First-principles data

- Be4Te3Se in P-43m: GGA-PBEsol ρ 4.979 g/cc, average nearest-neighbor distance ⟨dNN⟩ 2.329 angstrom, lattice parameter a 5.496 angstrom, mean interatomic distance between tellurium and its 4 nearest neighbouring atoms 2.416 angstrom, mean interatomic distance between selenium and its 4 nearest neighbouring atoms 2.277 angstrom